Within harmonic transition-state theory on RPBE//rev-vdW-DF2, the elementary step CH3NH* + * → CH2NH* + H* on RuAl(100) with Al termination is found to have a log10 of the forward rate constant in s⁻¹ at 200 °C of 0.2, a log10 of the forward rate constant in s⁻¹ at 300 °C of 2.4, a log10 of the forward rate constant in s⁻¹ at 400 °C of 4.0 and a common logarithm of the rate constant of the back reaction in s⁻¹ per site, at 300 °C and unit coverages of 7.3.
Within r2SCAN+rVV10, orthorhombic HfO2 (space group Pbca, antipolar) (epitaxial constraint: polar phase (101), biaxial strain 0%, orientation chosen by lowest energy for this phase) (remark: not checked against measurements) is found to have a min(apc, bpc, cpc) of 5.019 angstrom, a bpc (apc ≤ bpc ≤ cpc) of 5.044 angstrom and a longest pseudocubic lattice parameter of 5.214 angstrom.
Within r²SCAN, a one-monolayer-thick SnS nanosheet adopting the SnS structure type (at -2% strain along the zigzag axis with the other axis held, in a form with no polar shift, on the polar form's lattice) (remark: not checked against measurements) is found to have a total energy minus that of the polar form of 228.84 meV per 4-atom cell.
Within PBEsol ΔSCF on r2SCAN+rVV10 geometries, a C atom (bonded to 3 H and Ga; C-Ga 1.95 Å) of intact adsorbed GaMe3 on bare, unpassivated amorphous InGaZnO4 (θ = 0.86 nm⁻²) (remark: not checked against measurements; one small patch, and a learned potential made the glass; at best metastable, as a reacted form is lower) is found to have a C 1s CLS (ref.: C bonded to 3 H and Ga in GaMe3 gas) of -0.52 eV.
An O atom (bonded to 3 In; 2.43 Å from the defect) at an O vacancy holding two H (charge 0; as two H on metals; the missing O was bonded to 2 In and 2 Zn; nearest metals In at 2.1 Å, Zn at 2.2 Å, Zn at 2.3 Å, In at 2.3 Å and Zn at 3.3 Å) in amorphous ternary oxide containing indium and zinc in a mole ratio of 2 to 1 was studied in r²SCAN (remark: not checked against measurements; a learned potential made the glass; with the core hole its sign may differ), where its initial-state oxygen 1s core-electron binding energy minus its mean value in the film without defects equals 0.02 eV and its initial-state ΔBE(O 1s) vs. the same atom without the defect equals 0.13 eV.
a single adatom of Ru on the Cu(111) substrate capped with one pseudomorphic Rh layer was studied in r2SCAN+rVV10 (remark: this method missed its lab check on metal adatoms; functionals disagree on its spin; the slab's magnetism may be an artefact; the added element's arrangement is assumed), where its ΔE_ads from the free atom (negative = exothermic) equals -4.230 eV.
Within r2SCAN+rVV10, the band of the O-H stretch of hydrogen-bonded OH bonded to Si (the higher in wavenumber of 2 such; one mode per cell) at the reacting site after the step O-H* + SiMe2(NMe2)2 → O-SiMe2(NMe2)* + HNMe2 on (101)-oriented alpha-cristobalite SiO2 with 4.9 Q3 Si-OH surface sites per nm² (cell area 1.6 nm²) (remark: such values missed their lab check in r2SCAN+rVV10; the product may have lower forms; rough for a hydrogen-bonded group) is found to have an anharmonic vibrational frequency in the Morse approximation of 3336 cm^-1.
the isolated neutral Cd–Au diatomic system (lowest-energy electronic solution found, vs. two non-interacting atoms) was studied in scalar-relativistic ωB97M-V (remark: not checked against measurements), where its pair potential V(r) at r = 0.4 Å equals 8353.4 eV, its pair potential V(r) at r = 0.45 Å equals 5816.2 eV, its pair potential V(r) at r = 0.5 Å equals 4180.7 eV, its pair potential V(r) at r = 0.6 Å equals 2317.6 eV, its pair potential V(r) at r = 0.7 Å equals 1335.3 eV and its pair potential V(r) at r = 0.8 Å equals 788.7 eV.
interstitial O in non-crystalline In-Ga oxide of metal ratio In:Ga = 2:1 (site that forms a peroxide in charge state 0, with one O bonded to In at 2.26 and 2.35 Å and the other to Ga at 1.93 Å and In at 2.21 and 2.40 Å) was studied in HSE06 (relaxed in HSE06) (remark: a learned potential made the glass; not checked against measurements, and a related check on crystals missed; one site in one model; includes a lasting rearrangement of the glass), where its effective correlation energy U_eff equals -0.27 eV.
Within PBEsol on r2SCAN geometries, tin in place of an tungsten atom in amorphous W4N (unweighted average over sites) (remark: not checked against measurements; a learned potential made the glass; only 1 site gave a value; sites were chosen for an easy hop of the host's atom) is found to have a barrier to jump into a neighbouring W vacancy of 0.43 eV and an Ea(vacancy hop) − Ea(W self-hop), from barrier difference minus vacancy binding of -1.60 eV.
Within HSE06 on r2SCAN+rVV10 geometries, polar orthorhombic Hf0.5Zr0.5O2 with Sn substituting for 6.25% of the cations (film orientation (001), -2% biaxial strain, Hf15Zr15Sn2O64 simulation cell, one quasi-random structure) (remark: not checked against measurements) is found to have a calculated band gap (counting any defect levels) of 5.54 eV.
gaseous Sn(NMe2)2⁻ (doublet, anion of: bis(dimethylamido)tin) was studied in ωB97X-D3(BJ), where its r(Sn-N) (center to ligand) equals 2.128 angstrom and its nitrogen–tin–nitrogen angle equals 91 degrees.